DFT results

A N substitutional on O in monoclinic hafnium oxide (3-fold Hf-coordinated O site, mean distance 2.08 Å, total magnetic moment 0 μB for q = +3 and 1 μB for q = +2, metastable configuration for q = +3) was studied in DD-r²SCAN (remark: one charge is never the lowest (negative U); a lower electronic state was found; such values missed their lab check), where its Franck–Condon shift dFC in charge state +3, from the geometry of charge state +2 equals 1.27 eV, its Huang–Rhys factor in charge state +3, starting from the geometry of charge state +2 equals 34, its effective phonon frequency ħΩ for charge state +3 in the +3/+2 configuration coordinate diagram equals 32 meV, its Franck–Condon shift dFC in charge state +2, from the geometry of charge state +3 equals 1.53 eV, its Huang–Rhys factor in charge state +2, starting from the geometry of charge state +3 equals 39 and its effective phonon frequency ħΩ for charge state +2 in the +3/+2 configuration coordinate diagram equals 35 meV. Within DD-r²SCAN, interstitial Fe in beta-silicon nitride (spin magnetic moments of 3 and 2 μB in charge states +1 and 0, respectively) (remark: such values missed their lab check) is found to have a Franck–Condon shift dFC in charge state +1, from the geometry of charge state 0 of 0.56 eV, a Huang–Rhys factor in charge state +1, starting from the geometry of charge state 0 of 6.1, an effective phonon frequency ħΩ for charge state +1 in the +1/0 configuration coordinate diagram of 78 meV, a Franck–Condon shift dFC in charge state 0, from the geometry of charge state +1 of 0.53 eV, a Huang–Rhys factor in charge state 0, starting from the geometry of charge state +1 of 6.0 and an effective phonon frequency ħΩ for charge state 0 in the +1/0 configuration coordinate diagram of 75 meV.